Simulation summary

At the r2SCAN ΔSCF on r2SCAN+rVV10 geometries level, a C atom (in C5H7O2; bonded to 3 H and C; one of 2 alike) of reacted acetylacetone (enol) (split into C5H7O2 (on Hf) and H (on O)) on hydroxylated monoclinic HfO2(001), with 7.6 bridging OH per nm² (coverage 0.95 per nm²) (remark: its lab check passed, but had no case like this; other products may be lower) shows a core-level C 1s binding energy (from the vacuum level of the adsorbate-free surface, calibrated to one measured line) of 289.87 eV.